Calculated properties

- NbV6Ru5 in Cmmm: DFT (r2SCAN) Curie point temperature 98 K, MFA critical temperature Tc 106 K, Curie-Weiss temperature θCW 106 K
- NiCuLa2O6 in R-3: DFT (r2SCAN) Curie point temperature 339 K, Curie-Weiss temperature θCW 231 K
- Ti3MnAl2 in Cmmm: DFT (r2SCAN) Curie point temperature 243 K, MFA critical temperature Tc 282 K, Curie-Weiss temperature θCW 282 K, spin-wave bandwidth 291 meV, spin-wave stiffness constant D 980 meV Å², exchange stiffness parameter 4.4 pJ/m
- Cd2NaRb3F9 in P-3m1: DFT (r2SCAN) Curie point temperature 89 K, spin-wave stiffness constant D 470 meV Å², exchange stiffness parameter 0.75 pJ/m
- Zn3Rh4V in Pmmm: DFT (r2SCAN) Curie point temperature 81 K, MFA critical temperature Tc 99 K, Curie-Weiss temperature θCW 99 K, spin-wave stiffness constant D 1150 meV Å², exchange stiffness parameter 1.6 pJ/m
- IrCa4O6 in R-3c: DFT (r2SCAN) Curie point temperature 41 K, MFA critical temperature Tc 53 K, Curie-Weiss temperature θCW 53 K, spin-wave bandwidth 48 meV, spin-wave stiffness constant D 143 meV Å², exchange stiffness parameter 0.41 pJ/m
- SnY4Sb2 in I-42d: DFT (r2SCAN) Curie point temperature 333 K
- Ga5Fe2Ti4 in P2/m: DFT (r2SCAN) Curie point temperature 241 K
- IrNi4Ti in C2/m: DFT (r2SCAN) Curie point temperature 53 K, MFA critical temperature Tc 73 K, Curie-Weiss temperature θCW 71 K, spin-wave bandwidth 296 meV, spin-wave stiffness constant D 323 meV Å², exchange stiffness parameter 1.2 pJ/m
- Sn3ZrLa4 in I4/mcm: DFT (r2SCAN) Curie point temperature 120 K, MFA critical temperature Tc 347 K, Curie-Weiss temperature θCW 347 K, spin-wave bandwidth 241 meV, spin-wave stiffness constant D 204 meV Å², exchange stiffness parameter 0.79 pJ/m
- VEu2O4 in C2/m: r²SCAN+U Curie point temperature 248 K, MFA critical temperature Tc 515 K, Curie-Weiss temperature θCW 74 K, spin-wave bandwidth 380 meV, spin-wave stiffness constant D 48 meV Å², exchange stiffness parameter 3.2 pJ/m
- In2PdEu in Cmcm: r²SCAN+U Curie point temperature 25 K, MFA critical temperature Tc 35 K, Curie-Weiss temperature θCW 35 K, spin-wave bandwidth 5.2 meV
- Cu6KCl12 in R-3: DFT (r2SCAN) Curie point temperature 60 K, MFA critical temperature Tc 88 K, Curie-Weiss temperature θCW 88 K
- MgMnSbO6 in P-31c: DFT (r2SCAN) Curie point temperature 298 K, MFA critical temperature Tc 362 K, Curie-Weiss temperature θCW 362 K, spin-wave bandwidth 122 meV, spin-wave stiffness constant D 490 meV Å², exchange stiffness parameter 4.1 pJ/m
- Au2Eu in Imma: r²SCAN+U Curie point temperature 25 K
- EuCa3Cl4F4 in P4mm: r²SCAN+U Curie point temperature 1.3 K, MFA critical temperature Tc 2.7 K, Curie-Weiss temperature θCW 2.7 K, spin-wave bandwidth 0.30 meV
- Sr4NiSb3O12 in Im-3m: DFT (r2SCAN) Curie point temperature 85 K, MFA critical temperature Tc 101 K, Curie-Weiss temperature θCW 101 K
- AlFe2Si in Pm-3m: DFT (r2SCAN) Curie point temperature 18 K, MFA critical temperature Tc 21 K, Curie-Weiss temperature θCW 21 K, spin-wave bandwidth 97 meV
- Rb6PaO6 in R-3: DFT (r2SCAN) Curie point temperature 37 K, spin-wave stiffness constant D 288 meV Å², exchange stiffness parameter 0.40 pJ/m
- Eu2Ba3Si2N6 in C2/c: r²SCAN+U Curie point temperature 21 K, MFA critical temperature Tc 47 K, Curie-Weiss temperature θCW 47 K, spin-wave bandwidth 6.8 meV, spin-wave stiffness constant D 5.4 meV Å², exchange stiffness parameter 0.13 pJ/m
- Rh4Ni in Immm: DFT (r2SCAN) Curie point temperature 231 K, MFA critical temperature Tc 321 K, Curie-Weiss temperature θCW 313 K, spin-wave bandwidth 368 meV
- Fe2MoV in P4/mmm: DFT (r2SCAN) Curie point temperature 1010 K, MFA critical temperature Tc 1260 K, Curie-Weiss temperature θCW -1220 K, spin-wave bandwidth 614 meV, spin-wave stiffness constant D 1020 meV Å², exchange stiffness parameter 25 pJ/m
- PdPt4Ag in P4/mmm: DFT (r2SCAN) Curie point temperature 102 K, MFA critical temperature Tc 134 K, Curie-Weiss temperature θCW 130 K, spin-wave bandwidth 348 meV
- Rh5Eu2B4 in Fmmm: r²SCAN+U Curie point temperature 62 K
- CsNi2F6 in Fd-3m: DFT (r2SCAN) Curie point temperature 230 K, MFA critical temperature Tc 312 K, Curie-Weiss temperature θCW 312 K, spin-wave bandwidth 152 meV, spin-wave stiffness constant D 333 meV Å², exchange stiffness parameter 3.1 pJ/m
- RuNiSrAs2 in I-4m2: DFT (r2SCAN) Curie point temperature 64 K, MFA critical temperature Tc 92 K, Curie-Weiss temperature θCW 92 K
- Sc5CrRu6 in Immm: DFT (r2SCAN) Curie point temperature 135 K, MFA critical temperature Tc 158 K, Curie-Weiss temperature θCW 158 K, spin-wave bandwidth 101 meV
- La5ZnSn3 in P63/mcm: DFT (r2SCAN) Curie point temperature 281 K, MFA critical temperature Tc 528 K, Curie-Weiss temperature θCW 528 K
- BiZn2La5 in I4/mcm: DFT (r2SCAN) Curie point temperature 87 K, MFA critical temperature Tc 96 K, Curie-Weiss temperature θCW 96 K, spin-wave bandwidth 106 meV
- RhCoTeO6 in P-31c: DFT (r2SCAN) Curie point temperature 45 K, MFA critical temperature Tc 58 K, Curie-Weiss temperature θCW 58 K, spin-wave bandwidth 13 meV, spin-wave stiffness constant D 50 meV Å², exchange stiffness parameter 0.81 pJ/m
- EuNiO2H2Cl2 in P3m1: r²SCAN+U Curie point temperature 26 K, MFA critical temperature Tc 49 K, Curie-Weiss temperature θCW 43 K, spin-wave bandwidth 5.7 meV, spin-wave stiffness constant D 12 meV Å², exchange stiffness parameter 0.21 pJ/m
- IrHgCl6 in C2: DFT (r2SCAN) Curie point temperature 102 K, MFA critical temperature Tc 157 K, Curie-Weiss temperature θCW 157 K